Calculated properties

We ran MN12-SX on Rb2TeBr2Cl2I2 (C2/m) (-1.5% uniaxial strain along [010]) and found that its calculated bandgap energy is 2.4 eV.